Simulation summary

Q: What does r2SCAN-L give for the Ba_i (q = 0) defect in BaPd2Ga (Pmmn, orthorhombic) (32-atom cell)?
A: The average DOS within approximately ±0.4 eV of the Fermi level is 0.396 states/eV per atom.

Task: estimate the HSE12s result for BaCu2Ga5 (Immm).
Answer: average DOS within approximately ±0.2 eV of the Fermi level 0.286 states/eV per atom

Q: What does LDA give for the (110) Cu2SnS3 surface (Cmc21, orthorhombic) (11.4 Å film) (remark: doubtful: it includes the strain energy of another functional's geometry)?
A: The γ_surf is 0.6 J m-2.

When PbS (Fm-3m) is measured, the Poisson's ratio is 0.28 (300 K, ultrasonic pulse-echo) and the transverse speed of sound is 1.9 km/s (300 K, ultrasonic pulse-echo). When PbS (NaCl type, Fm-3m) is measured, the longitudinal speed of sound is 3460 m/s. When PbS (cubic, Fm-3m) is measured, the Debye temperature is 227 K (single crystal).
Task: estimate the PBEsol result for PbS (P63/mmc, hexagonal).
Answer: C44 40.57 GPa, ν_VRH 0.302, polycrystalline longitudinal elastic wave velocity v_l 3.494 km/s, S-wave velocity of the polycrystalline material 1.861 km/s and elastic Debye temperature θ_D 208.9 K

Task: estimate the HSE06 result for Sc4Pd2AgIn (R-3m).
Answer: calculated band gap 0.0 eV

Task: estimate the LDA result for the Bi_Sn defect in SnTe2 (I4/mmm, tetragonal) (1 in 10).
Answer: average DOS within approximately ±0.4 eV of the Fermi level 0.547 states/eV per atom

Task: estimate the LDA result for Ni3AuIn2 (P-6m2).
Answer: average DOS within approximately ±0.4 eV of the Fermi level 0.743 states/eV per atom

Task: estimate the r2SCAN result for the P_C defect (site 5 of 5) in Si6C5Ge (Pm, monoclinic) (10% P).
Answer: a-axis lattice constant 5.733 Å, lattice parameter b 3.228 Å, cell length c 8.000 Å, mean distance between the dopant and its 4 nearest neighbours 2.218 Å and per-atom volume change ΔV/V_0 5.107 %

Q: What does r2SCAN give for K8CaSe9 (Cm, monoclinic) (far pair) (remark: doubtful)?
A: The energy change ΔE on forming the pair from isolated defects is -0.717 eV.

Q: What does LDA give for the V_Sr (q = 0) defect (11-fold site) in Sr6ZnBi2 (P31m, trigonal) (27-atom cell) (remark: doubtful: the average over energy may be far from the value at the Fermi level itself, and can even change the other way)?
A: The average DOS within approximately ±0.4 eV of the Fermi level is 0.549 states/eV per atom.

Task: estimate the r2SCAN result for ScPdNiGa (F-43m, cubic).
Answer: a-axis lattice constant 6.179 Å, mass density 7.878 g cm⁻³, average nearest-neighbour interatomic distance 2.676 Å and separation of the closest pair of atoms 2.676 Å

Q: What does HSE06 give for the Mn_Co defect in BaCo2F6 (P-31m, trigonal) (1 in 6)?
A: The calculated width of the largest electronic gap close to E_F is 5.084 eV, the calculated ε(lowest unoccupied) − ε(highest occupied) is 5.084 eV, the net spin magnetisation per cell is 20 μB and the maximum spin magnetic moment on a single atom is 4.468 μB.

Q: What does HSE06 give for the (110) Nb2W6Mo3 surface (C2/m, monoclinic) (13.2 Å film) (remark: doubtful: it includes the strain energy of another functional's geometry)?
A: The γ_surf is 3.5 J m-2.

Q: What does PET-OMat-S+D3(BJ) (machine-learned potential) give for the V_Cd (q = 0) defect (site 2 of 4) in Cd4Hg3S6Se (R3m, rhombohedral) (42-atom cell, from the pure elements)?
A: The defect formation enthalpy ΔH_f is 3.8 eV.

Q: What does optPBE-vdW give for Ta5Pd (Cmmm, orthorhombic)?
A: The average DOS within approximately ±0.4 eV of the Fermi level is 0.954 states/eV per atom.

Q: What does r2SCAN give for the In_Pb defect in PbSi3 (P-4m2, tetragonal) (1 in 8)?
A: The ΔE_sub is -0.2 eV.

Q: What does PBEsol give for HfTiSe4 (Imma)?
A: The formation energy from the elements is -1.2 eV atom⁻¹.

Task: estimate the r2SCAN+SOC result for a neutral Sr vacancy in SrRuCuO5 (C2/c) (32-atom cell, from the pure elements) (remark: doubtful: it includes the strain energy of another functional's geometry).
Answer: defect formation enthalpy ΔH_f 8.2 eV

Q: What does r2SCAN+D3(BJ) give for ZnPSeS2 (C2/m, monoclinic)?
A: The harmonic mean of the directional hole effective masses is 0.628 m₀.

Task: estimate the AM05 result for the (11-20) Pt2PdGe4 surface (R-3m, rhombohedral) (7.9 Å film) (remark: doubtful: it includes the strain energy of another functional's geometry).
Answer: γ_surf 1.1 J m-2

Task: estimate the MS-PBEl result for the (10-10) surface of NaGeSb (P63mc) (3.5 Å film).
Answer: ionization potential (IP) 4.6 eV

Q: What does LDA give for NpIr2Si2 (P4/nmm, tetragonal) (remark: not the ground state; doubtful: it includes the strain energy of another functional's geometry)?
A: The formation energy from the elements is -0.6 eV atom⁻¹.

Task: estimate the HSE06 result for the P_Cu (q = 0) defect (next to 12 Cu) in Cu7P (Fm-3m, cubic) (32-atom cell, P-rich) (remark: doubtful: it includes the strain energy of another functional's geometry).
Answer: defect formation enthalpy ΔH_f -0.4 eV

Task: estimate the PBEsol result for a (001) slab of Ta10Nb (about 7 Å thick ({510} on the underlying cubic axes), with W for the outermost Ta).
Answer: calculated band gap 0.0 eV

Q: What does GW (G0W0@r2SCAN) give for Pb5SSe2Te2 (Immm, orthorhombic)?
A: The calculated band gap is 0.6 eV.

Q: What does PBEsol give for K6O2ClBr (Cmmm)?
A: The calculated width of the largest electronic gap close to E_F is 1.046 eV and the calculated ε(lowest unoccupied) − ε(highest occupied) is 1.046 eV.

Task: estimate the PBEsol result for the Ga_Co defect in VCo3 (Pm-3m, cubic) (1 in 24).
Answer: ΔE_sub -0.2 eV

Q: What does SevenNet-0 (machine-learned potential) give for Sc2Ti2Ni8Al3Ga (Cm, monoclinic)?
A: The formation energy from the elements is -0.6 eV atom⁻¹.

Q: What does r2SCAN give for the Bi_Te defect in Cd2Zn2Se3Te (C2, monoclinic) (1 in 4)?
A: The a-axis lattice constant is 13.40 Å, the lattice parameter b is 6.007 Å, the cell length c is 5.999 Å, the mean distance between the dopant and its 4 nearest neighbours is 2.760 Å and the per-atom volume change ΔV/V_0 is 0.508 %.

Q: What does PBEsol give for the (001) PuSi surface (Pnma, orthorhombic) (5.6 Å film)?
A: The γ_surf is 1.5 J m-2.

Q: What does SCAN+rVV10 give for the Ti_Cr (q = 0) defect (site 1 of 2) in NiCr2TiO6 (R3, rhombohedral) (40-atom cell)?
A: The calculated width of the largest electronic gap close to E_F is 1.811 eV and the calculated ε(lowest unoccupied) − ε(highest occupied) is 0.000 eV.

Q: What does HSE06 give for NaCu3ZrTeSeS2 (Cm, monoclinic)?
A: The harmonic mean of the directional hole effective masses is 0.619 m₀, the Hill shear modulus is 19.47 GPa, the isotropic Young's modulus in the Voigt–Reuss–Hill (VRH) scheme is 49.28 GPa, the ν_VRH is 0.266, the polycrystalline longitudinal elastic wave velocity v_l is 3.643 km/s and the S-wave velocity of the polycrystalline material is 2.059 km/s.